Calculated properties

Within HSE06 on r2SCAN geometries, an O atom (bonded to 2 In and 1 Ga; to 2 In, 1 Ga and 1 Zn without the defect; 2.52 Å from the defect) at an O vacancy holding one H (charge -1; as H on metal; the missing O was bonded to 2 Ga and 1 Zn; nearest metals In at 2.0 Å, In at 2.1 Å, In at 2.4 Å, Ga at 2.8 Å and Ga at 3.5 Å) in amorphous InGaZnO4 (remark: such values missed their lab check; a learned potential made the glass; it may ionize in a larger cell; metals trap two of the electrons, and in HSE06 such forms are almost never as stable as charge +1) is found to have a ¹⁷O quadrupolar coupling constant C_Q of 5.72 MHz.